scandium copper silicide ScCu2Si2 in I4/mmm, neutral scandium vacancy, 25-atom simulation cell, with respect to the elemental phases by r2SCAN -> formation enthalpy 3.81 eV
TaS2H in R3m, neutral interstitial hydrogen, 28-atom simulation cell, with respect to the elemental phases by rev-vdW-DF2 -> formation enthalpy 1.95 eV
NaIrS2 in R-3m, neutral Na-on-Ir antisite, 28-atom cell, from the pure elements by r2SCAN -> formation enthalpy -0.04 eV
barium gallium silicide BaGa2Si2 in Cmcm, neutral silicon vacancy, 30-atom simulation cell, with respect to the elemental phases by r²SCAN+rVV10 -> formation enthalpy 1.53 eV
SrAg2SnS3Se in P1, neutral silver vacancy (site 2 of 2), 32-atom simulation cell, with respect to the elemental phases by PBEsol+D3 (remark: doubtful: it includes the strain energy of another functional's geometry) -> formation enthalpy 0.41 eV
hafnium tungsten ruthenium carbide HfWRuC in P-6m2, neutral tungsten vacancy, 32-atom simulation cell, with respect to the elemental phases by r²SCAN+SOC -> formation enthalpy 3.52 eV
Pt4NiCu11 in Fmmm, neutral Pt-on-Cu antisite (site 5 of 5), 32-atom cell, from the pure elements by AM05 (remark: doubtful: it includes the strain energy of another functional's geometry) -> formation enthalpy 0.07 eV
NbMnRuIr in F-43m, neutral Ir-on-Ru antisite, 32-atom cell, from the pure elements by PBEsol -> formation enthalpy -0.18 eV
InAl2N2As in Cm, neutral antisite nitrogen on the arsenic sublattice (next to 3 Al and 1 In), 36-atom simulation cell, with respect to the elemental phases by r²SCAN+SOC (remark: doubtful: it includes the strain energy of another functional's geometry) -> formation enthalpy -2.09 eV
Rb2VCl5Br in I4mm, neutral bromine vacancy, 36-atom simulation cell, with respect to the elemental phases by vdW-DF-cx (remark: doubtful: it includes the strain energy of another functional's geometry) -> formation enthalpy 1.79 eV
intermetallic BaAgGa6 in P4/mmm, neutral silver vacancy, 32-atom simulation cell, with respect to the elemental phases by SevenNet-0 (machine-learned potential) -> formation enthalpy 0.38 eV
intermetallic In12GaSn3 in P4/mmm, neutral indium vacancy (site 1 of 5), 32-atom simulation cell, with respect to the elemental phases by r2SCAN (remark: doubtful) -> formation enthalpy 0.08 eV